Simulation summary

DFT (r2SCAN) gives tetragonal Cl4Cs2F2Mn in I4/mmm, No. 139 a net moment of 0.3 μB per atom. DFT (PBEsol) gives FeMoF6 in R-3 (on the lattice of CuMoF6) a net moment of 0.8 μB per atom. r2SCAN-L predicts that trigonal Fe2Ga2O5 in P-3m1, No. 164 (ferromagnetic) has a net moment of 0.9 μB per atom. revTPSS predicts that trigonal Al2CuInO5 in P3m1, No. 156 (with the lattice vectors of Sc2CuInO5) has a net moment of 0.0 μB per atom. DFT (PBEsol) predicts that tetragonal Ni2NpSi2 in I4/mmm, No. 139 (remark: not the ground state) has a net moment of 0.7 μB per atom. optB86b-vdW gives rhombohedral Ni2Rh3 in R-3m, No. 166 a net moment of 0.2 μB per atom. DFT-LDA gives hexagonal In3Pd2PtTi3 in P-62m, No. 189 a net moment of 0.0 μB per atom. N12 gives orthorhombic FeMn2Pd6 in Fmmm, No. 69 (remark: not the ground state) a net moment of 1.4 μB per atom. DFT-LDA predicts that trigonal S7TeV2W2 in P3m1, No. 156 has a net moment of 0.0 μB per atom. DFT (r2SCAN) gives V5S8 in C2/m (+1% biaxial strain in the (100) plane) a net moment of 0.7 μB per atom. DFT (PBEsol) predicts that tetragonal Fe4Ga5Ni in P4/mmm, No. 123 has a net moment of 0.2 μB per atom. DFT (r2SCAN) gives TiRhCoPb in F-43m (remark: not the ground state) a net moment of 0.5 μB per atom.